bare GaAs(110) surface, surface As atom (bonded to H and 3 Ga; 0.4 Å below the adsorbate-free surface's top heavy atom) beside reacted HCl (split into Cl (on Ga) and H (on As)), adsorbate coverage of 0.74 per nm²
functional: PBEsol ΔSCF on r2SCAN+rVV10 geometries
remark: its lab check passed, but had no case like this; its calibration, in a metal, may not carry over; other products may be lower
As 3d5/2 core-level binding energy (CLBE, from the surface's pre-adsorption vacuum level, aligned to one measured peak): 46.49 eV

gaseous MoCl4(PMe3)2⁻, quartet, anion of: tetrachlorobis(trimethylphosphine)molybdenum
functional: ωB97X-D3(BJ)
maximum Hirshfeld net spin (α − β) at any one chlorine centre: 0.11
Hirshfeld spin population on each trimethylphosphine ligand: 0.08

vacant O site near the interface of SiO<sub>2</sub> on both polar faces of GaN, 0.7 Å into the amorphous SiO2 from interface 1, the Ga face, (0001), of GaN against SiO2, total charge +2, reaction: H in the O vacancy + H on a nearby anion → the vacancy + H2
functional: r2SCAN + transition-state theory with a kT/h prefactor
remark: one path at one site in one model; the reactants have a lower arrangement; not checked against measurements
log10 of the ZPE-corrected forward rate constant in s⁻¹ at 125 °C: -5.3
log10 of the ZPE-corrected forward rate constant in s⁻¹ at 400 °C: 2.4

F/Al(111) with 14.5 F atoms nm⁻² adsorbed on the originally clean surface, removal of one surface atom as AlF3(g), 0.83 nm^2 surface supercell
functional: RPBE//r2SCAN+rVV10
remark: not checked against measurements; a rebuilt layer, which a real surface needn't reach; an upper bound
removal energy at the easiest site found, with any ligands taken from the surface: 1.19 eV

cubic BN, P<sub>N</sub> defect, uncharged
functional: HSE06 (partly with r2SCAN force constants) + T-matrix and Boltzmann transport
remark: the same calculation in r2SCAN missed its lab check
defect concentration at which κ<sub>latt</sub>(300 K) is 10% below its defect-free value: 1e+19 per cm³
defect concentration at which κ<sub>latt</sub>(300 K) is 50% below its defect-free value: 2.1e+20 per cm³

gas-phase dissociative ionization e⁻ + AlCl2(dmp) → AlCl2 + dmp⁺ (rearranged) + 2 e⁻, dmp: 3-dimethylaminopropyl
functional: B2GP-PLYP-D3(BJ)//ωB97X-D3(BJ)
remark: not checked against measurements
thermodynamic threshold energy at 0 K: 9.66 eV

amorphous InGaZnO4, Zn atom (bonded to 4 O; 2.83 Å from the defect) at an O vacancy (charge +2; the missing O was bonded to 2 In and 1 Zn; nearest metals In at 2.0 Å, In at 2.1 Å, Zn at 2.8 Å, Zn at 3.5 Å and Ga at 3.6 Å)
functional: r2SCAN
remark: such values missed their lab check; a learned potential made the glass; includes a lasting rearrangement of the glass
C_Q (e²qQ/h) of ⁶⁷Zn: 14.8 MHz
asymmetry parameter of the nuclear quadrupole interaction: 0.85

the aqueous cleavage of the Ge-Sn bond of GeH2(OH)-SnH3 (a cluster model of GeSn) by F⁻, 3 further explicit waters, etchant at 1 mol/L, direct path with no adduct
functional: LC-ωPBE-D3(BJ)/SMD//B3LYP-D4
remark: this method missed its lab check
Gibbs free energy of activation ΔG‡ at 25 °C for the greatest climb from the reactants or any previously reached minimum: 141.4 kJ/mol
log10 of the reaction rate per bond in 1/s from the Eyring equation at 25 °C with 1 M etchant: -12.0